Computed values

* LiTl2InF6 (space group Fm-3m), [001] axis strained uniaxially by +1%: vdW-DF2 strain energy 0.145 meV atom⁻¹, uniaxial stress σ (positive in tension) 0.260 GPa
* TaW (space group Cmmm), [100] axis strained uniaxially by -1.5%: PET-OMAD-S (machine-learned potential) strain energy 2.133 meV atom⁻¹, uniaxial stress σ (positive in tension) -2.803 GPa
* GaIn3O6 (space group Pm), +3% [100] uniaxial strain, lateral dimensions fixed: DFT-PBEsol strain energy 8.176 meV atom⁻¹, uniaxial stress σ (positive in tension) 7.225 GPa
* MgZnO2 (space group P3m1), +0.5% (0001) biaxial strain: DFT (LDA) strain energy 0.311 meV atom⁻¹, direction-averaged in-plane stress σip (positive for tension) 1.012 GPa
* Si5Ge3 (space group P-43m), biaxially strained by +2.4% in the (111) plane, cell otherwise fixed: GFN1-xTB (tight binding) strain energy 14.27 meV atom⁻¹, direction-averaged in-plane stress σip (positive for tension) 3.852 GPa
* CdHgSTe (space group Pmm2), -1% (001) biaxial strain: PBE+D4 strain energy 0.730 meV atom⁻¹, direction-averaged in-plane stress σip (positive for tension) -0.386 GPa
* rock-salt LiBr (space group Fm-3m), shear strain of +1.8% between the [001] and [110] directions: PET-OMat-S (machine-learned potential) strain energy 0.419 meV atom⁻¹, stress in shear 0.360 GPa
* Bi2Se3, atomically thin sheet, isotropic in-plane strain of +1.6%: DFT-PBEsol strain energy 2.003 meV atom⁻¹, average in-plane stress (tensile positive) 0.503 N/m
* Rb3NaMg4F12 (space group Im-3m), +1.5% (111) biaxial strain: DFT-PBE strain energy 2.570 meV atom⁻¹, direction-averaged in-plane stress σip (positive for tension) 1.985 GPa
* Zn5Se2Te3 (space group I-4m2), -1.5% uniaxial strain along [001]: PET-OMat-S+D3(BJ) (machine-learned potential) strain energy 0.703 meV atom⁻¹, uniaxial stress σ (positive in tension) -0.577 GPa
* Ca2ZnO3 (space group Immm), +1.2% (001) biaxial strain: DFT-PBE strain energy 2.534 meV atom⁻¹, direction-averaged in-plane stress σip (positive for tension) 2.794 GPa
* YTaBr7Cl (space group P1), +2.4% (100) biaxial strain: PBE+D3(BJ) strain energy 1.677 meV atom⁻¹, direction-averaged in-plane stress σip (positive for tension) 0.427 GPa